Calculated properties

With r2SCAN, we obtain for Y2PtSi3 [Imm2] a ρλ figure of merit along the worst transport axis of 23.3 ×10⁻¹⁶ Ω m².